Task: estimate the HISS result for an O vacancy with added N near the interface of amorphous SiO2 on amorphous InGaZnO4 (model 2) (2.3 Å into the amorphous InGaZnO4 from interface 1) (remark: one site in one model; the defect moves or rebonds away from this site; includes a wider rearrangement of the stack; an unsure charge correction; the same calculation in HSE06 missed its lab check).
Answer: (+5/+1) charge transition level above the VBM of amorphous InGaZnO4 2.31 eV

Q: What does r²SCAN give for Zn replacing Al near the interface of an amorphous Al2O3 layer on amorphous InGaZnO4 (1.3 Å into the amorphous Al2O3 from interface 2, at a site bonded to 4 O) (remark: one site in one model; the glass itself may hold the carrier; the same calculation in HSE06 missed its lab check)?
A: The (0/-1) charge transition level above the VBM of amorphous InGaZnO4 is 0.43 eV.